Simulation summary

Mg<sub>2</sub>N<sub>4</sub>SiSn (I-4, no. 82) by DFT-PBE => hole mass (harmonic mean over directions) 1.061 m_e
Ti4W3IrSi8 (Pm), at 8 GPa by DFT (LDA) => density of states within about 0.4 eV of the Fermi level 0.598 states/eV per atom
AgBr<sub>4</sub>Sb (R-3m, no. 166) by PBE+D3(BJ) => density 5.444 g/cm³, mean distance to the nearest neighbour 2.873 Å, lattice constant a 4.208 Å, lattice constant c 32.77 Å, mean distance from the Sb site to its 6 nearest neighbours 2.898 Å
Al<sub>3</sub>GaIn<sub>2</sub>N<sub>6</sub> (P3m1, no. 156), 10 GPa by DFT-r2SCAN => electron effective mass 0.23 m_e